## monoclinic Cs3KRb2Au3I3 (Cm, No. 8)
CAM-B3LYP results
theoretical VBM–CBM gap: 6.1 eV

## ordered Cd$_{0.5}$Hg$_{0.25}$Zn$_{0.25}$Te (Pm)
M08-HX results
theoretical VBM–CBM gap: 3.5 eV